rhombohedral CsCaTaO4 in R-3, no. 148 was studied in r2SCAN, where its B equals 44 GPa, its shear modulus μ equals 17 GPa and its modulus of elasticity equals 44 GPa. Within r²SCAN+rVV10, rhombohedral Pb3Te2I2 in R-3m, no. 166 is found to have a B of 24 GPa, a shear modulus μ of 13 GPa and a modulus of elasticity of 33 GPa. Within r2SCAN, NbV2 in Fd-3m is found to have a B of 194 GPa. Rb2Ba2CeO5 in C2 was studied in r2SCAN, where its B equals 49 GPa, its shear modulus μ equals 24 GPa and its modulus of elasticity equals 62 GPa. trigonal TlZnMoO4(OH) in P3_1, no. 144 was studied in r²SCAN+rVV10, where its B equals 28 GPa, its shear modulus μ equals 7 GPa and its modulus of elasticity equals 20 GPa. monoclinic LiPO3 in Cc, no. 9 was studied in r²SCAN+rVV10, where its B equals 41 GPa, its shear modulus μ equals 21 GPa and its modulus of elasticity equals 53 GPa. In experiments on LiPO3 (amorphous), the bulk modulus is 35.1 GPa (293 K) and the Young's modulus is 46.3 GPa (293 K). Within r2SCAN, RbPaO3 in Pm-3m is found to have a B of 143 GPa, a shear modulus μ of 71 GPa and a modulus of elasticity of 183 GPa. tetragonal LuBeF5 in P4/n, no. 85 was studied in r2SCAN, where its B equals 27 GPa, its shear modulus μ equals 27 GPa and its modulus of elasticity equals 60 GPa. Within r2SCAN, orthorhombic Cu2HgIn3 in Pmma, no. 51 is found to have a B of 70 GPa, a shear modulus μ of 28 GPa and a modulus of elasticity of 74 GPa. Within r2SCAN, hexagonal LuZr2Be3B3 in P-6m2, no. 187 is found to have a B of 155 GPa, a shear modulus μ of 133 GPa and a modulus of elasticity of 311 GPa. trigonal Tl2Pd5Se6 in P-3m1, no. 164 was studied in PBEsol, where its B equals 67 GPa, its shear modulus μ equals 18 GPa and its modulus of elasticity equals 50 GPa. Cs9Mo6Re5O40 in P1 was studied in r2SCAN, where its B equals 15 GPa, its shear modulus μ equals 6 GPa and its modulus of elasticity equals 16 GPa. Within r²SCAN+rVV10, K3Na(SO4)2 in P-3m1 is found to have a B of 42 GPa, a shear modulus μ of 26 GPa and a modulus of elasticity of 65 GPa. Within r²SCAN+rVV10, Rb2K2I in P-3m1 is found to have a B of 4 GPa, a shear modulus μ of 1 GPa and a modulus of elasticity of 4 GPa. rhombohedral K4BaP2 in R3m, no. 160 was studied in r²SCAN+rVV10, where its B equals 22 GPa, its shear modulus μ equals 11 GPa and its modulus of elasticity equals 28 GPa. Within r2SCAN, Rb2LiAlF6 in Fm-3m is found to have a B of 51 GPa, a shear modulus μ of 18 GPa and a modulus of elasticity of 49 GPa.